Calculated properties

Calculations on Ni3RhB2 (space group C2/m) with r2SCAN yield a nearest-neighbour Ni–B distance of 1.98 angstrom and a nearest-neighbour Rh–B distance of 2.10 angstrom.

Calculations on orthorhombic HgNa2GeO4 (space group No. 31) with r2SCAN yield a nearest-neighbour Ge–O distance of 1.75 angstrom, a nearest-neighbour Na–O distance of 2.23 angstrom and a nearest-neighbour Hg–O distance of 2.26 angstrom.

With r2SCAN+rVV10, we obtain for CsTlAgTe2 (space group C2/m) a nearest-neighbour Ag–Te distance of 2.81 angstrom, a nearest-neighbour Tl–Te distance of 2.98 angstrom and a nearest-neighbour Cs–Te distance of 3.82 angstrom.

Calculations on monoclinic ordered KSe0.5S1.5 (space group No. 14) with r2SCAN+rVV10 yield a nearest-neighbour Se–S distance of 2.18 angstrom and a nearest-neighbour K–S distance of 3.10 angstrom.

Calculations on MgCo2Sn4 (space group R-3m) with r2SCAN yield a nearest-neighbour Co–Sn distance of 2.62 angstrom and a nearest-neighbour Mg–Co distance of 2.72 angstrom.

Calculations on hexagonal Re5Nd12C15 (space group No. 189) with r2SCAN yield a closest C–C contact distance of 1.35 angstrom, a nearest-neighbour Re–C distance of 1.89 angstrom and a nearest-neighbour Nd–C distance of 2.49 angstrom.

With r2SCAN+U, we obtain for rhombohedral PtMnF6 (space group No. 148) a nearest-neighbour Pt–F distance of 1.95 angstrom and a nearest-neighbour Mn–F distance of 2.09 angstrom.

With r2SCAN+rVV10, we obtain for monoclinic La6SbAs2Se3 (space group No. 12) a nearest-neighbour La–As distance of 3.03 angstrom, a nearest-neighbour La–Se distance of 3.05 angstrom and a nearest-neighbour La–Sb distance of 3.15 angstrom.

With r2SCAN, we obtain for CaSc2Pd2 (space group P4/mbm) a nearest-neighbour Sc–Pd distance of 2.82 angstrom and a nearest-neighbour Ca–Pd distance of 3.04 angstrom.

With r2SCAN+U, we obtain for monoclinic VSrF5 (space group No. 15) a nearest-neighbour V–F distance of 1.89 angstrom and a nearest-neighbour Sr–F distance of 2.38 angstrom.

Calculations on monoclinic RaCs2I4 (space group No. 12) with r2SCAN+rVV10 yield a nearest-neighbour Ra–I distance of 3.49 angstrom and a nearest-neighbour Cs–I distance of 3.87 angstrom.

With r2SCAN+rVV10, we obtain for tetragonal Ba3GeO (space group No. 140) a nearest-neighbour Ba–O distance of 2.69 angstrom and a nearest-neighbour Ba–Ge distance of 3.42 angstrom.

With r2SCAN, we obtain for rhombohedral RuIn3K3O8 (space group No. 166) a nearest-neighbour Ru–O distance of 2.04 angstrom, a nearest-neighbour In–O distance of 2.19 angstrom and a nearest-neighbour K–O distance of 2.71 angstrom.

Calculations on SrPt2Sb2 (space group I4/mmm) with r2SCAN yield a nearest-neighbour Pt–Sb distance of 2.66 angstrom and a nearest-neighbour Sr–Pt distance of 3.58 angstrom.

Calculations on tetragonal ZnRh4Sr2Sb3 (space group No. 115) with r2SCAN yield a nearest-neighbour Rh–Sb distance of 2.59 angstrom, a nearest-neighbour Rh–Zn distance of 2.59 angstrom and a nearest-neighbour Sr–Rh distance of 3.40 angstrom.

Calculations on orthorhombic Hf2AsPS2 (space group No. 44) with r2SCAN yield a nearest-neighbour As–P distance of 2.32 angstrom and a nearest-neighbour Hf–S distance of 2.58 angstrom.

With r2SCAN+rVV10, we obtain for monoclinic Bi4Ba7O (space group No. 12) a nearest-neighbour Ba–O distance of 2.40 angstrom and a nearest-neighbour Ba–Bi distance of 3.38 angstrom.

With r2SCAN, we obtain for orthorhombic GaRhMg3 (space group No. 63) a nearest-neighbour Rh–Ga distance of 2.46 angstrom and a nearest-neighbour Mg–Rh distance of 2.71 angstrom.

With r2SCAN+rVV10, we obtain for orthorhombic CuPrSrSe3 (space group No. 62) a nearest-neighbour Cu–Se distance of 2.45 angstrom, a nearest-neighbour Pr–Se distance of 2.93 angstrom and a nearest-neighbour Sr–Se distance of 3.13 angstrom.

With r2SCAN+rVV10, we obtain for KAs2Se4 (space group P-1) a nearest-neighbour As–Se distance of 2.38 angstrom, a closest Se–Se contact distance of 2.42 angstrom and a nearest-neighbour K–Se distance of 3.28 angstrom.

With r2SCAN, we obtain for triclinic Bi3O10As2 (space group No. 2) a nearest-neighbour As–O distance of 1.68 angstrom and a nearest-neighbour Bi–O distance of 2.15 angstrom.

With r2SCAN+rVV10, we obtain for hexagonal RaSb (space group No. 189) a closest Sb–Sb contact distance of 2.86 angstrom and a nearest-neighbour Ra–Sb distance of 3.60 angstrom.

With r2SCAN+rVV10, we obtain for C13H11NOS (space group P21) a nearest-neighbour H–N distance of 1.02 angstrom, a nearest-neighbour C–H distance of 1.08 angstrom, a nearest-neighbour C–O distance of 1.23 angstrom, a closest C–C contact distance of 1.37 angstrom and a nearest-neighbour C–S distance of 1.71 angstrom.

Calculations on tetragonal SnIn4Au5 (space group No. 87) with r2SCAN yield a nearest-neighbour Au–In distance of 2.82 angstrom and a nearest-neighbour Au–Sn distance of 2.83 angstrom.